Calculated properties

[DFT (r2SCAN)] Ca₃SnTe₄ [#166], temperature: 300: lattice thermal conductivity along c at 300 K by the Boltzmann equation in r2SCAN = 1.97 W/(m K)
[DFT (r2SCAN)] Ca3Al2O6 [R3c], temperature: 300: lattice thermal conductivity along c at 300 K by the Boltzmann equation in r2SCAN = 1.60 W/(m K)
[r2SCAN+rVV10] InSiS₃ [#148], temperature: 300: lattice thermal conductivity along c at 300 K by the Boltzmann equation in r2SCAN = 2.24 W/(m K)
[DFT (r2SCAN)] MgPtAu2O4 [C2/m], temperature: 300, grain: 20: lattice thermal conductivity along c at 300 K by the Boltzmann equation in r2SCAN = 11.82 W/(m K)